First-principles data

DD-r2SCANH predicts that beryllium monosulfide in P4$_{2}$/mnm (+1% uniaxial deformation along [001]) has a calculated minimum vertical band gap of 5.576 eV. DFT-LDA gives TaNiSi in F-43m (-1% biaxial strain in the (001) plane) an average DOS within approximately ±0.2 eV of the Fermi level of 0.720 states/eV per atom, an average v$_{F}$ of 3.910 10⁵ m/s, an E(ε) − E(0) of 2.950 meV/atom and an average in-plane stress (σ$_{xx}$ + σ$_{yy}$)/2 (tensile > 0) of -3.310 GPa.